{"formula": "β-Si3N4(0001) surface with 6.0 NH2 and 6.0 NH groups per nm²", "case": "F atom (bonded to Ti; one of 2 alike) of intact adsorbed TiF4, θ = 0.67 nm⁻²", "xc": "r2SCAN+rVV10", "bonded F–Ti distance [Å]": 1.83, "Δz above the uppermost heavy atom of the adsorbate-free surface [Å]": 1.4}
{"formula": "bare TiN(100)", "case": "F atom (bonded to Ti of the surface; one of 3 alike) of reacted ClF3 (split into Cl (on Ti) and 3 × F (on Ti)), coverage 0.86 per nm²", "xc": "r2SCAN+rVV10", "remark": "other products may be lower", "F(adsorbate)-Ti(surface) bond distance [Å]": 1.79, "Δz above the uppermost heavy atom of the adsorbate-free surface [Å]": 2.0}
{"formula": "pristine (101) facet of anatase TiO2", "case": "F atom (bonded to Ti of the surface) of reacted F2 (split into 2 × F (on Ti)), θ = 0.86 nm⁻²", "xc": "r2SCAN+rVV10", "remark": "other products may be lower", "F(adsorbate)-Ti(surface) bond distance [Å]": 1.77, "Δz above the uppermost heavy atom of the adsorbate-free surface [Å]": 1.1}